Crystal & Case & Functional & Remark & E$_{seg}$ vs. substitutional solute in bulk Cu (E$_{seg}$ < 0: segregation favored) [eV] \\
\hline
Nb at the Σ3 (112)[1-10] symmetric tilt grain boundary in fcc Cu & substituting for Cu 2.5 Å from the boundary plane, one solute atom per 0.63 nm² & r²SCAN & this method missed its lab check & -0.05 \\